* bare, unpassivated (100) MgO, surface Mg atom (bonded to 5 O, and to Cl of the adsorbate; level with the adsorbate-free surface's top heavy atom; one of 4 alike) beside intact adsorbed HfCl4, coverage 0.71 per nm²: r2SCAN ΔSCF on r2SCAN+rVV10 geometries (remark: its lab check passed, but had no case like this; a bond of the surface opens) binding energy offset of the magnesium 2p3/2 photoemission peak from the substrate's own peak 0.88 eV, initial-state term of ΔEB(Mg 2p3/2) relative to the substrate line 0.74 eV, final-state (screening) contribution to the Mg 2p3/2 binding energy shift from the substrate line 0.14 eV